Calculated properties

Compound, Space group, System, Method, Remark, Result
rutile SnO2, P42/mnm, "S on O's site, charge +1, spin 1/2, about C2v symmetry, nucleus: Sn with 5 O at 1.91 to 2.08 Å and 1 S at 2.36 Å, 2.36 Å from the atom with the most spin", PBEsol on HSE06 geometries, this charge is never the stable one, integrated spin magnetization in the atom's Voronoi volume -0.004 electrons
amorphous oxide of Ga and Zn in the atomic ratio 5:1, -, "Ga atom (with a share of the trapped electrons; neighbours O at 1.95, 1.97, 2.09 and 2.24 Å; nearest metal Zn at 2.34 Å; 3.68 Å from the defect) at interstitial H (charge -1; as a hydroxyl; nearest metals Zn at 2.5 Å, Ga at 2.5 Å, Zn at 2.6 Å, Ga at 2.8 Å and Ga at 3.0 Å)", HSE06 ΔSCF on r²SCAN geometries, "not checked against measurements; a learned potential made the glass; metals trap two of the electrons; without the cell's charged background, about 0.2 eV higher per unit of positive charge", gallium 2p core-level binding energy minus its mean value in the film without defects -1.19 eV
gas-phase dissociative electron attachment e⁻ + Co(CO)(NO)(thf) → Co(NO)(thf)⁻ (as loosely held pieces) + CO, -, thf: tetrahydrofuran, B2GP-PLYP-D3(BJ)//ωB97X-D3(BJ), not checked against measurements, thermodynamic threshold energy at 0 K 1.21 eV
TiSi2, Cmcm, "Ag migration by the vacancy mechanism, on Ti's site, paired with a vacancy of Ti, axes a < c < b", DFT-r2SCAN, not checked against measurements, binding energy of the solute–vacancy pair (positive values mean binding) 0.28 eV
HfZrO4, Pc, "Si on Hf's site next to W on Hf's site, polar orthorhombic phase, Hf and Zr in alternate (001) planes, charge +1, spin 1/2, about C1 symmetry, nucleus: O with 1 W at 2.04 Å, 2 Zr at 2.17 to 2.26 Å and 1 Hf at 2.30 Å, 2.04 Å from the atom with the most spin", PBEsol on HSE06 geometries, -, isotropic ¹⁷O hyperfine constant A_iso 1.35 MHz; ¹⁷O anisotropic HFCC A_aniso (A∥ = A_iso + 2A_aniso) -5.08 MHz; ¹⁷O quadrupole coupling constant -1.76 MHz; integrated spin magnetization in the atom's Voronoi volume 0.045 electrons
amorphous oxide of In and Ga in the atomic ratio 3:1, -, "In atom (bonded to 6 O at 2.10 to 2.36 Å), sample 7, generated by quenching, no defect introduced", DFT-r2SCAN, "such values missed their lab check, which had only other elements; a learned potential made the glass", quadrupole coupling constant C_Q of ¹¹⁵In -244 MHz; η_Q 0.83
(001) silicon with HfO₂ over an interlayer of SiO₂, -, O atom (bonded to 1 Si at 1.67 Å and 2 Hf at 2.11 to 2.27 Å; 4.7 Å from the defect's centre; 0.4 Å into the amorphous SiO2 from the SiO2/HfO2 interface nearest the channel's upper face) at an O vacancy (charge +2; 0.5 Å into the amorphous SiO2 from the SiO2/HfO2 interface nearest the channel's upper face) in a stack, r²SCAN ΔSCF on HSE06 geometries, atoms' shifts narrowly missed their lab check; one small model of the interface; includes a wider rearrangement of the stack; the defect has rebonded away from its first site; a final state kept from drawing electrons into an empty level; not converged with the cell's size, O 1s BE shift vs. the mean BE inside defect-free a-SiO₂ on the channel's top surface 0.00 eV
"Al,Ti-codoped polar orthorhombic (Pca2_1) Hf₀.₅Zr₀.₅O₂ with Al on 6.25% and Ti on 3.12% of the cation sites and compensating vacancies on 1.56% of the O sites", -, "σ = 0, single SQS configuration, Zr₁₅Hf₁₄Al₂TiO₆₃", HSE06 on r²SCAN+rVV10 geometries, not checked against measurements, calculated energy band gap (counting any defect levels) 5.00 eV
Rh atom dissolved interstitially in amorphous HfAl₂O₅, -, "charge state +3, ground-state site in each structural model, averaged over models", DFT-r2SCAN, this method missed its lab check; a learned potential made the glass, shortest Rh–X distance (X = any atom) 1.98 angstrom
amorphous oxide of In and Ga in the atomic ratio 1:2, -, "Ga atom (bonded to 4 O; to 5 O without the defect; 2.19 Å from the defect) at an O vacancy (charge +2; the missing O was bonded to 1 In and 2 Ga; nearest metals In at 2.1 Å, Ga at 2.2 Å, Ga at 2.4 Å, Ga at 3.0 Å and Ga at 3.7 Å)", DFT-r2SCAN, such values missed their lab check; a learned potential made the glass; includes a lasting rearrangement of the glass, quadrupole interaction constant C_Q of the ⁷¹Ga nucleus 25.8 MHz; η_Q 0.42
Ruddlesden-Popper phase Sr₅Ti₄O₁₃ with 1 La-for-Sr and 1 Sc-for-Ti substitutions per 2 formula units, -, "lowest-energy arrangement found, stress-free, space group P1, axes of the ideal Ruddlesden-Popper cell with a ≤ b", r²SCAN+rVV10, "this method missed its lab check; the cell is polar, so this may be a frozen ferroelectric's response", "frequency of the soft mode polarized along a 32 cm^-1; wavenumber of the soft transverse optical phonon polarised along b 41 cm^-1; soft-mode frequency ω_s in the c direction 184 cm^-1; soft-mode fraction of the ionic dielectric tensor component ε_ion,aa 0.48; soft-mode fraction of the ionic dielectric constant along b 0.11; fractional soft-mode contribution to ε_ion along c 0.21"
(0001)-oriented wurtzite-type AlN between Ru(0001) electrodes at zero bias, -, "8 cation planes thick, hcp Ru strained to fit the film, abrupt single-domain model, with 1/3 N removed for each outermost cation at its top interface, polarized toward the top interface", LDA on r²SCAN+rVV10 geometries, not checked against measurements; includes any change in the interface's reconstruction, "energy change from the stoichiometric interface (relative to N2 at 0 K, uncorrected) 3.42 eV per N removed"
a (001) superlattice of perovskite SrTiO3 and LaScO3, -, "1 and 1 cation planes in turn, stress-free, space group Pc, pseudocubic axes a ≤ b, single domain at 0 K and fixed strain", DFT (LDA), "the same calculation in r2SCAN+rVV10 missed its lab check; the cell is polar, so this may be a frozen ferroelectric's response; omits the quantum motion that keeps real SrTiO3 non-polar", "ε_r (E ⊥ layers, between ±1 MV/cm) 37.4; out-of-plane induced polarization at a field of 1 MV/cm, stiffer sense 3.21 μC/cm²; energy density stored under 1 MV/cm along the superlattice normal, stiffer sense 1.59 J/cm³; polarization induced by 1 MV/cm normal to the layers, in the softer sense 3.23 μC/cm²; stored energy density at 1 MV/cm, cross-plane, in the softer sense 1.62 J/cm³"
amorphous In-Zn oxide (In:Zn = 2:1), -, "In atom (bonded to 6 O; 3.68 Å from the defect) at an O vacancy (charge +2; the missing O was bonded to 4 In; nearest metals In at 2.3 Å, In at 2.4 Å, In at 2.5 Å, In at 2.8 Å and Zn at 3.4 Å)", DFT-r2SCAN, "such values missed their lab check, which had only other elements; a learned potential made the glass", quadrupole coupling constant C_Q of ¹¹⁵In -265 MHz; η_Q 0.74
Mg-for-Ni substitution at the (011) twin interface in MnP-type NiSi, -, 1 solute atom per 0.66 nm², RPBE, not checked against measurements, "effect of solute on work of separation, per solute atom, Rice-Wang (positive = cohesion-enhancing, negative = embrittling), ground-state solute site on either fracture surface -1.31 eV"
O₃ on 1 ML H-capped Ge(110) (one H atop each top Ge), -, "intact molecule, surface coverage 0.74 nm^-2", rev-vdW-DF2//r²SCAN+rVV10, "not checked against measurements; the gap nearly closes, so it's sensitive to the cell and method; at best metastable, as a reacted form is lower in r2SCAN+rVV10", adsorption energy (negative if bound) -0.42 eV
amorphous indium gallium zinc oxide with an atomic ratio of In:Ga:Zn = 1:3:6, -, "O atom (bonded to 1 Ga and 2 Zn; 3.37 Å from the defect) at an O vacancy holding one H (charge +1; as H on metal; the missing O was bonded to 1 Ga and 3 Zn; nearest metals Ga at 1.7 Å, Zn at 2.0 Å, Zn at 2.1 Å, Zn at 2.6 Å and Zn at 3.4 Å)", HSE06 on r²SCAN geometries, "such values missed their lab check; a learned potential made the glass; the sign means little, as η is near 1", NQCC C_Q for ¹⁷O -5.34 MHz
Si–Si bond scission in SiH(SiH₃)(OH)-SiH₃ (Si cluster model) by aqueous F⁻ in the presence of NH₄⁺, -, "with 3 extra water molecules treated explicitly, 1 mol L⁻¹ preassembled etchant, via an associative pathway", ωB97M-V/SMD//B3LYP-D4, this method missed its lab check, free energy of the product complex with respect to the isolated reactants at 25 °C -74.5 kJ mol⁻¹
bare monoclinic HfO2(-111), -, "surface Hf atom (bonded to 6 O, and to Cl of the adsorbate; 1.3 Å below the adsorbate-free surface's top heavy atom; one of 4 alike) beside reacted GeCl4 (split into Cl3Ge (on Hf and O) and Cl (on Hf)), coverage 0.76 per nm²", r²SCAN ΔSCF on r²SCAN+rVV10 geometries, "its lab check passed, but had no case like this; its calibration, in a metal, may not carry over; other products may be lower; less sure for a transition metal in a compound", "Hf 4f7/2 binding energy (referenced to the vacuum level of the adsorbate-free surface, calibrated to one measured line) 21.68 eV"
clean Ir(111), -, "ordered monolayer of the alkyne C6H10 (R-C≡CH → RCC* + ½ H2, R = butyl), coverage 3.93 molecules nm⁻², 1 per surface cell", optB88-vdW on rev-vdW-DF2 geometries, not checked against measurements; noisy by about 0.05 eV, work function Φ of the uncoated substrate 5.77 eV
C on Si's site with added F near the interface of nitrided SiO2 on the polar faces of 4H-SiC, -, "interface 1, nitrided SiO₂ against the Si face ((0001)) of 4H-SiC, 5.8 Å into the 4H-SiC", DFT-HSE06, one site in one model; not checked against measurements, "passivation energy (negative if exothermic) relative to molecular F₂, for E_F at the 4H-SiC mid-gap 0.95 eV; passivation energy using HF, liberating 1/2 H₂, negative when exothermic, with E_F at gap centre of 4H-SiC 3.85 eV"
sapphire (alumina), -, "molybdenum at the aluminum position, N↑ − N↓ equivalent to 0 μB at q = -3 and 1 μB at q = -4, higher-lying local minimum at q = -3", r²SCAN + one-dimensional multiphonon theory with HSE06 coupling, "a lower electronic state was found; an unsure charge correction; the repulsion is overstated; depends on where the coupling is taken; such values missed their lab check badly, and real capture can be far faster", "electron trapping cross-section at 300 K, direct multiphonon mechanism, trap charge -3 before capture 2.1e-21 cm²"
O vacancy near the a-Al₂O₃/c-In₂O₃(001) (bixbyite) interface, -, "3.1 Å from interface 2 in a-Al₂O₃, coordinated by 3 Al", HISS, one site in one model; not converged with the cell's size; a lower structure may be missing; the same calculation in HSE06 missed its lab check, effective Hubbard correlation energy U of the defect at charge +1 -1.43 eV
an SnS-type monolayer of GeTe, -, "uniform polarization reversal at fixed lattice, at the transition state", r²SCAN+rVV10, not checked against measurements, shortest Ge–Te bond length for 5-coordinate Ge 2.69 angstrom; longest Ge-Te distance for 5-coordinate Ge 3.23 angstrom
Al(CH₃CH(CH₂)CH₃)3Cl(a) → Al(CH₃CH(CH₂)CH₃)2Cl(a) + CH₃CH(CH₂)CH₃(a) on Al-terminated D0_23-type ZrAl₃(110), -, -, rev-vdW-DF2, this method puts whole depositions too far uphill, "surface reaction energy ΔE, each adsorbate in its own cell -0.57 eV"
isolated ZnO(0001) slab of 7 cation planes built from the P6_3mc wurtzite phase, -, "2×2 cell (36 Å²), OH⁻ on the +P face and H⁺ on the −P face, 2 each, 1 Ca-for-Zn substitution(s) in the outermost cation layer at the −P surface", r²SCAN on r²SCAN+rVV10 geometries, the same calculation in r2SCAN+rVV10 missed its lab check, "segregation energy per Ca atom from the film center, negative if favored -0.168 eV per Ca"
amorphous In-Ga-Zn oxide (In:Ga:Zn = 1:1:4), -, "O atom (bonded to 1 In and 2 Zn; 3.64 Å from the defect) at an O vacancy with one H 3.6 Å away (charge -1; as H on metal; the missing O was bonded to 2 In and 2 Zn; the metals nearest to the vacant site are In at 1.8 Å, In at 2.1 Å, Zn at 2.3 Å, Zn at 2.4 Å and In at 3.5 Å)", HSE06 on r²SCAN geometries, "such values missed their lab check; a learned potential made the glass; it may ionize in a larger cell; metals trap two of the electrons, and in HSE06 such forms are almost never as stable as charge +1", NQCC C_Q for ¹⁷O 4.59 MHz
prereaction complex for the insertion SnCl₂(g) + SiCl₂(g) → Sn(SiCl₃)Cl(g), -, S = 0, ωB97X-D3(BJ), -, molar entropy at 298 K and 1 bar referenced to the isolated reactants -168.6 J/(mol K); length of the additional Sn-Cl bond between the two reactants 2.61 angstrom; Mayer bond order of the additional Sn–Cl bond between the two reactants 0.49; Hirshfeld charge of the first reactant fragment 0.07 e
amorphous indium gallium zinc oxide with an atomic ratio of In:Ga:Zn = 1:4:1, -, "O atom (bonded to 1 In and 2 Ga at 1.82 to 2.10 Å), sample 7, generated by quenching, no defect introduced", DFT-r2SCAN, such values missed their lab check; a learned potential made the glass, NQCC C_Q for ¹⁷O 4.75 MHz; η_Q 0.65
pristine (001) surface of β-Mo₂N, -, "ordered monolayer of the carboxylic acid C13H26O2 (R-COOH → RCOO* + ½ H2, R = dodecyl), coverage 3.69 molecules nm⁻², 2 per surface cell", rev-vdW-DF2, not checked against measurements; r2SCAN+rVV10's magnetism here may be an artefact, work function Φ of the uncoated substrate 4.14 eV
cubic BN (F-43m) containing 1.3×10²¹ cm⁻³ substitutional Be on B sites (1.56% site fraction), -, "periodic neutral impurities, r2SCAN lattice of the undoped host, spin-orbit coupling neglected", HSE06 on r²SCAN geometries, this method missed its lab check, "calculated bandgap shift of the undoped host with the same number of holes and a uniform compensating background -0.023 eV; optical effective mass of the undoped host with the same number of holes in a jellium background 0.670 mₑ; unscreened ħω_p (undoped host, same hole concentration in jellium) 1.65 eV"
the gas-phase protolysis Hf(N(CH3)2)3Cp + HI → Hf(N(CH3)2)3I + CpH, -, -, ωB97X-D3(BJ), -, "Hf–C bond distance (reacting bond, first reactant) 2.51 angstrom; MBO of the reacting Hf–C bond in reactant 1 1.60; Hirshfeld stockholder charge of the first reactant's hafnium atom 0.63 e; separation between the H and I atoms of the second reactant's reacting bond 1.61 angstrom; Mayer bond order of the reacting H-I bond in the second reactant 0.99"